Calculated properties

When an O atom (bonded to 1 In and 2 Ga; 1.68 Å from the defect) at interstitial H (charge +1; as a hydroxyl; nearest metals Ga at 2.4 Å, Ga at 2.5 Å, In at 2.7 Å, Ga at 2.8 Å and In at 3.5 Å) in InGaZnO<sub>4</sub> in a low-density amorphous state at 5.53 g/cm³ is calculated with r²SCAN (remark: such values missed their lab check; a learned potential made the glass), the ¹⁷O quadrupolar coupling constant C_Q is -3.25 MHz and the asymmetry η<sub>Q</sub> of the quadrupole coupling tensor is 0.79.